Computed values

r²SCAN+rVV10 predicts that initially bare Nb(110), after adsorbing 6.5 N per nm² (0.92 nm² cell) (remark: a rebuilt layer, which a real surface needn't reach; from a provisional projection) has a ⟨ICOHP⟩ of intact Nb–Nb back bonds, before modification, surface Nb sites taking up 2 added N of -2.13 eV and an average back-bond ICOHP to Nb after surface modification (unbroken bonds, surface Nb with 2 added N) of -1.62 eV.
ωB97M-V//ωB97X-D3(BJ) gives the product-complex minimum on the gas-phase potential energy surface for the protolysis Ni(CH2CHCH2)2 + HBr → Ni(CH2CHCH2)Br + CH3CHCH2 (S = 0) (remark: not checked against measurements) a H − H(separated reactants) at 298 K of -129.8 kJ/mol.